BaCu3S3 in R-3, neutral sulfur vacancy, 28-atom cell, chemical potentials of the pure elements
functional: optPBE-vdW
remark: doubtful: it includes the strain energy of another functional's geometry
energy of formation: 1.76 eV

Pt2AgTe3 in P-3m1, neutral Te vacancy, 36-atom cell, from the pure elements
functional: r2SCAN+SOC
remark: doubtful: it includes the strain energy of another functional's geometry
energy of formation: 2.58 eV

Nb2Ru in I4/mmm, neutral nitrogen in an interstitial position, ruthenium-rich, 27 atoms/cell
functional: DFT (r2SCAN)
energy of formation: -1.34 eV

Al2C in P63/mmc, neutral antisite aluminum on the carbon sublattice, carbon-rich, 54 atoms/cell
functional: SCAN+rVV10
remark: doubtful: it includes the strain energy of another functional's geometry
energy of formation: 6.22 eV

GeLaNRu2 in Cmcm, neutral lanthanum vacancy, 30-atom cell, chemical potentials of the pure elements
functional: DFT (PBEsol)
energy of formation: 4.65 eV

TlIO3 in R3m, neutral I-on-Tl antisite, 45-atom cell, from the pure elements
functional: DFT (r2SCAN)
energy of formation: 3.49 eV

BaGa4Zn3 in P4/mmm, neutral barium vacancy, 32-atom cell, chemical potentials of the pure elements
functional: hybrid DFT (HSE06)
remark: doubtful: it includes the strain energy of another functional's geometry
energy of formation: 3.29 eV

Mg2V2O7 in C2/m, neutral O vacancy (4-fold site), 33-atom cell, from the pure elements
functional: SOGGA
remark: doubtful: it includes the strain energy of another functional's geometry
energy of formation: 4.81 eV

Ge4La2Pd3Zn in P-4m2, neutral palladium vacancy (4-fold site), 30-atom cell, chemical potentials of the pure elements
functional: DFT (r2SCAN)
energy of formation: 1.86 eV

Ir2Si2Sr in I4/mmm, neutral antisite silicon on the iridium sublattice, 45-atom cell, chemical potentials of the pure elements
functional: DFT (PBEsol)
energy of formation: 2.41 eV

BaCaPt2Ga2 in P-3m1, neutral Ca-on-Ga antisite, 24-atom cell, from the pure elements
functional: PET-MAD-S 1.6 (machine-learned potential)
remark: doubtful: it relaxed to a cell whose proportions differ from the given one's by over 8%
energy of formation: 0.82 eV

As2Ga4NP in P-4m2, neutral interstitial nitrogen, 32-atom cell, chemical potentials of the pure elements
functional: hybrid DFT (HSE06)
energy of formation: 0.39 eV

MoS2Se6W3 in P-6m2, neutral interstitial sulfur, 36-atom cell, chemical potentials of the pure elements
functional: PET-OMat-S (machine-learned potential)
remark: doubtful: it includes the strain energy of another functional's geometry
energy of formation: 1.94 eV

Ti4CrCN4 in R-3m, neutral C vacancy, 40-atom cell, from the pure elements
functional: MACE-MPA-0 (machine-learned potential)
energy of formation: 1.26 eV

FeMnPtTi in F-43m, neutral iron vacancy, 32-atom cell, chemical potentials of the pure elements
functional: MACE-MPA-0 (machine-learned potential)
energy of formation: 0.55 eV

C6NbTa2V3 in P4mm, neutral tantalum vacancy (site 2 of 2), 48-atom cell, chemical potentials of the pure elements
functional: optPBE-vdW
remark: doubtful: it includes the strain energy of another functional's geometry
energy of formation: 4.77 eV

Ca5Pd2Ge in Fmmm, neutral Ca-on-Pd antisite (site 2 of 2), 32-atom cell, from the pure elements
functional: DFT (r2SCAN)
remark: doubtful: a label or description may not fit the structure that was computed
energy of formation: 3.59 eV

TiW2MoAl12 in Pmm2, neutral Al vacancy (site 7 of 8), 32-atom cell, from the pure elements
functional: DFT (PBEsol)
energy of formation: 1.27 eV

AgAsOS in P21, neutral antisite arsenic on the sulfur sublattice (site 1 of 2), 32-atom cell, chemical potentials of the pure elements
functional: DFT (r2SCAN)
energy of formation: 1.51 eV

Mg3OSc6 in R-3m, neutral antisite magnesium on the scandium sublattice (site 1 of 2), 40-atom cell, chemical potentials of the pure elements
functional: DFT (r2SCAN)
energy of formation: 0.49 eV

Mg2Pd3Sc3 in P63/mcm, neutral scandium vacancy, 32-atom cell, chemical potentials of the pure elements
functional: DFT (PBEsol)
energy of formation: 2.87 eV

CaGe2P2 in R-3m, neutral Ar interstitial, 35-atom cell, from the pure elements
functional: rVV10
energy of formation: 4.76 eV

Ag2Al9Ti in P4/mmm, neutral aluminum vacancy (site 1 of 4), 48-atom cell, chemical potentials of the pure elements
functional: DFT (r2SCAN)
energy of formation: 0.79 eV

CrMn2C in Cmcm, neutral C vacancy, 24-atom cell, from the pure elements
functional: revTPSS
remark: doubtful: it includes the strain energy of another functional's geometry
energy of formation: 1.09 eV

Y3Pd12Ag in P4/mmm, neutral Pd vacancy (site 1 of 5), 32-atom cell, from the pure elements
functional: PET-OMat-S (machine-learned potential)
energy of formation: 1.54 eV

As6Mo3Nb in Cm, neutral antisite niobium on the molybdenum sublattice (next to 6 As, 3 Mo and 2 Nb), 30-atom cell, chemical potentials of the pure elements
functional: MACE-MPA-0 (machine-learned potential)
energy of formation: -0.42 eV

CdO2Sn in Pm, neutral oxygen vacancy (site 2 of 6), 24-atom cell, chemical potentials of the pure elements
functional: MACE-MPA-0 (machine-learned potential)
remark: doubtful: it includes the strain energy of another functional's geometry
energy of formation: 2.98 eV

ClO4Sb3 in P2/c, neutral antimony vacancy (3-fold site), 32-atom cell, chemical potentials of the pure elements
functional: PET-OMat-S (machine-learned potential)
energy of formation: 3.43 eV

SrSnHf2O6 in R3, neutral O vacancy (next to 2 Hf and 1 Sn), 30-atom cell, from the pure elements
functional: vdW-DF-cx
remark: doubtful: it includes the strain energy of another functional's geometry
energy of formation: 5.53 eV

Ge2Se8SiSn in P-4, neutral antisite tin on the silicon sublattice, 48-atom cell, chemical potentials of the pure elements
functional: PET-OMat-S (machine-learned potential)
energy of formation: 0.34 eV

CN5NbTi5 in P3m1, neutral titanium vacancy (site 5 of 5), 48-atom cell, chemical potentials of the pure elements
functional: GAM
remark: doubtful: it includes the strain energy of another functional's geometry
energy of formation: 2.08 eV

C2NbSi in Pmn21, neutral niobium vacancy, 32-atom cell, chemical potentials of the pure elements
functional: OFR2
remark: doubtful: it includes the strain energy of another functional's geometry
energy of formation: 2.59 eV